Calculated properties

With r2SCAN+SOC, we obtain for the (110) facet of lithium palladium hydride (LiPdH) (space group P4/mmm) (9.7 Å thick layer) a density of states within about 0.2 eV of the Fermi level of 0.183 states/eV per atom.

With HISS, we obtain for Pd6SiSb2 (space group P31m) a density of states within about 0.4 eV of the Fermi level of 0.256 states/eV per atom.

With HSE06, we obtain for a neutral S vacancy (site 2 of 3) in a sheet of Pt4S3Se5 (36-atom cell) a theoretical widest gap near the Fermi level of 0.976 eV and a theoretical gap between filled and empty levels of 0.976 eV.

With r2SCAN, we obtain for the (100) surface of Ag3BrI2 (space group Imm2) (11.3 Å film) a theoretical smallest direct gap of 1.993 eV.

With PBEsol, we obtain for a (010) film of ZrRuIn (about 12 Å thick ({001} on the underlying tetragonal axes), with Zn for the outermost In) a mean distance to the nearest neighbour of 2.660 Å, a height between the outermost atoms of 8.896 Å and a distance from a replaced site to the nearest atom of the rest of the film of 2.580 Å.

With PET-OMat-S (machine-learned potential), we obtain for a neutral Ta-on-Ru antisite defect (TaRu) in intermetallic TaRu₂Pt (space group P4/mmm) (32-atom supercell, referenced to the pure elements) a formation energy of 0.03 eV.

Calculations on a (101̄0) slab of intermetallic Cu₂Al (slab thickness ca. 11 Å, Miller indices {211} in the underlying cubic lattice, In substitution at the outermost Al positions) with HSE06 yield a work function of 4.30 eV.

With HSE06, we obtain for the In₃P₂As(100) surface (space group Pmn2₁) (10.5 Å thick layer) a theoretical smallest direct gap of 1.616 eV.

With r2SCAN, we obtain for O replacing S (OS) in Ti₇As₂S₂ (space group Imm2) (sublattice concentration 1/6) a density of states within about 0.4 eV of the Fermi level of 0.624 states/eV per atom.

With PBEsol, we obtain for the intermetallic Rh₆CoPt₂(100) surface (space group C2/m) (16.2 Å thick layer) a surface energy of 2.93 J/m².

Calculations on CdPb₂SeTe₂ (space group P3m1) with r2SCAN yield a formation energy of -0.52 eV per atom.

Calculations on B substituting for Cu in chalcopyrite CuAlSe2 (space group I-42d) (1 in 8) with r2SCAN+rVV10 (remark: doubtful: the moment doesn't fit the electron count, so bands are partly filled on this k-mesh) yield a net spin moment of the cell of 0.667 μB and a largest spin moment on one atom of 0.182 μB.

Calculations on yttrium copper selenide (Y₂CuSe) (space group Cmcm) with PBEsol yield an elastic Debye temperature of 280.4 K.

With HSE06, we obtain for a (001) film of ZnWO4 (about 8 Å thick ({101} on the underlying tetragonal axes), with S for the outermost O) a theoretical smallest direct gap of 2.133 eV.

With r2SCAN+SOC, we obtain for a neutral Rh vacancy (site 2 of 4) in Ti2IrRh9 (space group P4/mmm) (48-atom cell, from the pure elements) (remark: doubtful: it includes the strain energy of another functional's geometry) a formation energy of 2.77 eV.

Calculations on Re substituting for In in delafossite CuInO2 (space group R-3m) (1 in 7) with r2SCAN (remark: doubtful) yield a substitution energy of 2.63 eV.

Calculations on P replacing Te (PTe) in silver mercury gallium telluride (AgHg₂GaTe₄) (space group I4̄2m) (sublattice concentration 1/16) with PBEsol yield a substitution energy of 0.78 eV.

With r2SCAN, we obtain for the (100) facet of potassium copper vanadium selenide (K₂CuVSe₄) (space group Fddd) (5.5 Å thick layer) an electron affinity of 3.67 eV.

With HSE06, we obtain for the intermetallic TaMo₅(101̄0) surface (space group P3̄m1) (15.5 Å thick layer) a theoretical band gap of 0.00 eV.

Calculations on WC-type ruthenium monoboride with PET-OMat-S (machine-learned potential) yield a volume of 10.1 Å³ per atom.

Calculations on the (110) surface of Au3Ag2Sn2 (space group C2/m) (7.6 Å film) with PBEsol (remark: doubtful: the cells may differ in a second way, such as a distortion that only some of them made, so their differences needn't come from the stated change) yield a work function of 4.43 eV.

With LDA, we obtain for a neutral Ge vacancy (VGe) (site 2 of 7) in Sn₂Ge₇C₃ (space group Cm) (48-atom supercell, referenced to the pure elements) (remark: doubtful: it includes the strain energy of another functional's geometry) a formation energy of 2.12 eV.

Calculations on the HfCs₂Cl₄Br₂(100) surface (space group C2/m) (12.7 Å thick layer) with HSE06 yield an ionization potential of 6.94 eV.

Calculations on the intermetallic Ag₆Cu(112̄0) surface (space group R3̄) (7.5 Å thick layer) with HSE06 (remark: doubtful: it includes the strain energy of another functional's geometry) yield a surface energy of 0.95 J/m².